Calculations on the reaction Ru(chd)(CO)3 → Ru(chd)(CO)2* + CO* (Ru(chd)(CO)3 = tricarbonyl(1,3-cyclohexadiene)ruthenium) at a full inhibitor layer of acetic acid (bound by AcOH → C2H3O2* + ½ H2; 5.6 per nm²) on bare TiN(100) surface (10 Pa gas pressure, 1.78 nm² cell) with transition-state theory on r²SCAN+rVV10 (remark: not checked against measurements; from a constrained structure, not a true saddle; with estimated vibrations) yield a log10 of the reaction probability per collision (250 °C) of -37.4.